Computed values

DFT-r2SCAN run on YFeAl4 in Pmma finished: energy of formation = -0.4 eV/atom
PBE0 run on Ca2Hf3O8 in C2/m finished: net moment = 0.0 μB/atom
r2SCAN+rVV10 run on LaZnPO in P4/nmm, (114) surface finished: surface energy = 1.1 J/m2
r2SCANh run on Cu2SnSeS2 in Cmc21 finished: net moment = 0.0 μB/atom
DFT-r2SCAN run on Cu6Zn3Sn3Se4S8 in Cm finished: density = 5.00 g/cm³, energy above competing phases = 18 meV/atom, cohesive energy = 3.50 eV/atom
DFT-HSE06 run on ZnAlAsS in Pmn21 finished: complexity factor of the electrons in HSE06 = 1.2, electron mass in HSE06, in the lightest direction = 0.24 mₑ, electron mass in HSE06, in the heaviest direction = 0.37 mₑ, least vertical distance from the electrons' band to the next, near its edge, in HSE06 = 0.00 eV, assured complexity factor of the electrons in HSE06 = 1.1, assured density-of-states mass of the electrons in HSE06 = 0.30 mₑ
DFT-r2SCAN run on SrSn3S4 in R3m finished: density = 4.33 g/cm³, energy above competing phases = 35 meV/atom, cohesive energy = 3.88 eV/atom
DFT-HSE06 run on SrBiSe2F in Pmn21 finished: calculated band gap = 1.0 eV
HSE06, on the structure from r2SCAN+U run on GeVO4 in I41md finished: electronic permittivity in HSE06 = 5.54
DFT-HSE06 run on Al2Sn2S5 in Pna21 finished: calculated least direct gap = 2.46 eV
DFT-HSE06 run on ScGaO3 in R-3 finished: lattice thermal conductivity in its best direction at 300 K by the Boltzmann equation in HSE06 = 10.84 W/(m K)
DFT-r2SCAN run on Fe8Ga in I4/mmm finished: energy of formation = 0.0 eV/atom
DFT-r2SCAN run on Ca3SnF2 in Cmcm finished: net moment = 0.0 μB/atom
DFT-HSE06 run on Ho2Sn2O7 in Fd-3m finished: lattice thermal conductivity in its best direction at 300 K by the Boltzmann equation in HSE06 = 2.77 W/(m K)
DFT-r2SCAN run on CeTh3O8 in R-3m, (10-14) surface finished: ionization energy = 6.2 eV
r2SCAN+rVV10 run on In4Sb3P in I-42m finished: energy of formation = -0.2 eV/atom
DFT-r2SCAN run on CaCu4In in F-43m finished: spin polarisation of the current, negative for the minority spin = 0.00 %, lowest plasma frequency of any direction = 5.12 eV, highest plasma frequency of any direction = 5.12 eV, resistivity times mean free path = 11.8 10⁻¹⁶ Ω m², resistivity times mean free path, along the best axis = 11.8 10⁻¹⁶ Ω m², resistivity times mean free path, along the worst axis = 11.8 10⁻¹⁶ Ω m²
r2SCAN+rVV10 run on delta-TaN in Fm-3m finished: density = 15.34 g/cm³, energy above competing phases = 384 meV/atom, cohesive energy = 7.62 eV/atom, states at Fermi level = 0.36 per eV per atom; vs measured: density = 15.6 g/cm³ (δ, fcc); TaN (hexagonal, P-62m): cohesive energy = 7.8 eV per atom (atomization enthalpy at 298 K, thermochemical cycle)
DFT-r2SCAN run on Li2CuIn in F-43m, (221) surface finished: surface energy = 0.8 J/m2
strained cells' stresses (r2SCAN+rVV10) run on chalcopyrite copper aluminum sulfide, temperature: 600, carriers: electrons, doping: 19 finished: longitudinal modulus, as AMSET was given it = 142 GPa
DFT-HSE06 run on MgGeTeO6 in P-31c finished: calculated least direct gap = 4.83 eV
HSE06+D3 run on Sm2O2Se in P-3m1 (remark: 4f levels left out) finished: calculated band gap = 3.1 eV
Boltzmann equation in r2SCAN run on chalcopyrite MgSnAs2 in I-42d finished: share of the lattice thermal conductivity that is tunnelling between modes at 300 K by the Boltzmann equation in r2SCAN = 0.81 %, ratio of the best direction's lattice thermal conductivity to the worst's at 300 K by the Boltzmann equation in r2SCAN = 1.06, lattice thermal conductivity in its worst direction at 300 K by the Boltzmann equation in r2SCAN = 13.70 W/(m K), mean width of the phonons, as a share of their frequency, at 300 K by the Boltzmann equation in r2SCAN = 0.70 %, mean lattice thermal conductivity in r2SCAN at 300 K = 14.0 W/(m K)
DFT-r2SCAN run on Ag4Ga in I4/m finished: shear modulus = 19 GPa, Young's modulus = 53 GPa
DFT-r2SCAN run on Sr9Sn3N2 in P-3m1 finished: density = 4.45 g/cm³, energy above competing phases = -21 meV/atom, cohesive energy = 3.33 eV/atom, states at Fermi level = 0.49 per eV per atom
r2SCAN+rVV10 run on K2SO3 in P-3m1 finished: density = 2.53 g/cm³, energy above competing phases = 89 meV/atom, cohesive energy = 4.15 eV/atom
r2SCAN+rVV10 run on NaInSe2 in R-3m finished: shear modulus = 29 GPa, Young's modulus = 71 GPa
DFT-HSE06 run on lead orthovanadate in C2 finished: static permittivity = 29; vs measured: Pb3V2O8 (P21/c): static permittivity = 30 (ceramic, 298 K, approximate value)
DFT-r2SCAN run on PrNiZn in P-62m, (11-21) surface, no spin finished: surface energy = 1.1 J/m2
r2SCAN+rVV10 run on LiZrS2 in R-3m finished: spin polarisation of the current, negative for the minority spin = 0.00 %, root-mean-square Fermi velocity = 6.05 10⁵ m/s, lowest plasma frequency of any direction = 1.79 eV, resistivity times mean free path = 16.2 10⁻¹⁶ Ω m², resistivity times mean free path, along the best axis = 11.5 10⁻¹⁶ Ω m², resistivity times mean free path, along the worst axis = 89.5 10⁻¹⁶ Ω m²
HSE06+D3 run on InGeTe3 in P-31m finished: mean lattice thermal conductivity with one isotope of each element at 300 K by the Boltzmann equation in HSE06 = 1.66 W/(m K)
DFT-r2SCAN run on NaIr4Sb12 in Im-3, (100) surface finished: surface energy = 0.8 J/m2